Simulation summary

## VPt2Ag (P4/mmm)
r2SCAN results
real part of the dielectric function at 633 nm: -2.9
Im(ε) at 633 nm: 30